Computed values

## RhNaRb₂I₄Br₂ (C2/m, no. 12)
TASK results
remark: doubtful
m_e*: 1.20 m_0

## SrCu2GeS2Se2 (C2)
r²SCAN+rVV10 results
m_e*: 0.42 m_0

## InNa₂AsI₆ (R3, no. 146)
PBEsol results
remark: doubtful
m_e*: 0.34 m_0

## RhLaF₆ (R3̄, no. 148)
PBEsol results
remark: doubtful
m_e*: 1.86 m_0

## Cd₃Ca₂SrO₆ (C2/m, no. 12)
EV93 results
m_e*: 0.31 m_0

## RbLi₂PSe₃S (Cm, no. 8)
TASK results
m_e*: 0.71 m_0

## Mo₂ZrS₈ (P3̄m1, no. 164)
rVV10 results
m_e*: 0.77 m_0

## CoK₂O₂F (P3̄m1, no. 164)
HSE06 results
m_e*: 2.43 m_0